First-principles data

CdHgSe2 (R3m), -3% biaxial strain in the (0001) plane by GGA-PBEsol → calculated energy band gap 0.00 eV
BaSc$_{2}$ZrO$_{6}$ (P4/mmm) by HSE03 → calculated minimum direct band gap 2.377 eV
Sn2CGe (P3m1) by GGA-PBEsol → density of electronic states g(E) within roughly 0.4 eV on either side of the Fermi level 0.197 states/eV per atom
ordered In0.25Ga0.25Al0.5Sb (#115) by PET-OMat-S (machine-learned potential) → bulk modulus B$_{0}$ 43 GPa